First-principles data

r²SCAN run on Be2AuGaSe4 (space group I-42m) finished: conduction-band effective mass = 0.16 m₀
PBEsol run on Bi4Zr4Zn3Mg (space group I4mm, #107) finished: longitudinal sound velocity vl (polycrystalline) = 3.659 km s⁻¹, speed of sound (shear waves, polycrystal) = 1.994 km s⁻¹, Debye temperature (elastic) = 234.5 K
PBEsol run on MoTa (space group Imma, #74) (remark: without LO-TO splitting) finished: highest optical phonon frequency at Γ = 252 cm⁻¹
PBEsol run on BeCd3Te4 (space group Cm) finished: G_Hill = 16.73 GPa, isotropic Young's modulus in the Voigt–Reuss–Hill (VRH) scheme = 44.52 GPa, maximum phonon frequency at Γ (simulation cell) = 411.2 cm⁻¹, mixing energy relative to CdTe and BeTe in the P63mc structure = 48.92 meV per atom, Poisson's ratio (Voigt–Reuss–Hill average) = 0.331, longitudinal sound velocity vl (polycrystalline) = 3.388 km s⁻¹
HSE12s run on Ga2NiHf6 (space group P-62m, #189) finished: DOS near EF (about ±0.2 eV) = 0.689 states/eV per atom
PET-MAD-S 1.6 (machine-learned potential) run on AlB2-type hafnium diboride, under biaxial strain of +1.5% in the (10-10) plane finished: min. optical phonon freq. at Γ (imag. as negative) = 396.5 cm⁻¹
PBEsol run on CdCuAgSiSe4 (space group I-4, #82) finished: bulk modulus = 64 GPa
vdW-DF2 run on Cu4Mo (space group I4/m, #87) finished: average volume per atom = 14.0 A^3/atom
LDA run on V4Ta2AsP5 (space group Cm, #8) (remark: doubtful: it includes the strain energy of another functional's geometry) finished: enthalpy of formation = -0.88 eV atom⁻¹
rVV10 run on Mo2SSe2Te (space group R3m, #160), (0001) biaxial strain, ε∥ = +2.4%, ε⊥ = 0 finished: strain-induced change in total energy = 14.84 meV per atom, ⟨σ∥⟩ (tension positive) = 4.351 GPa
r2SCAN+D3(BJ) run on Hf7ZrAl4 (space group Cm) finished: average volume per atom = 20.0 A^3/atom
HSE06 run on Zn2Pb2S3Te (space group R3m, #160) finished: average volume per atom = 28.3 A^3/atom